Calculated properties

| compound | space group | method | Fröhlich phonon emission time of a hot electron [fs] | Fröhlich energy-loss rate per hot electron [eV/ps] | hot-electron effective mass [m_0] | hot-hole polar optical phonon emission time [fs] | hot-hole cooling rate due to polar phonons [eV/ps] | hot-hole effective mass [m_0] |
|---|---|---|---|---|---|---|---|---|
| monoclinic Al2Ca3As4 | C2/c | r²SCAN+rVV10 | 9.6 | 2.354 | 1.004 | 15.1 | 1.531 | 0.404 |